{"formula": "O-site vacancy in the amorphous phase of InGaZnO₄", "case": "number of atoms: 168, sample index: 2", "xc": "HSE06 + transition-state theory with r²SCAN prefactors", "remark": "a learned potential made the glass; not checked against measurements", "log10 of the defect's diffusivity in cm²/s (charge +2, at 100 °C)": -17.4, "log10 of the defect's diffusivity in cm²/s (charge +2, at 200 °C)": -14.1, "log10 of the defect's diffusivity in cm²/s (charge +2, at 300 °C)": -12.0, "log10 of the defect's diffusivity in cm²/s (charge +2, at 400 °C)": -10.6}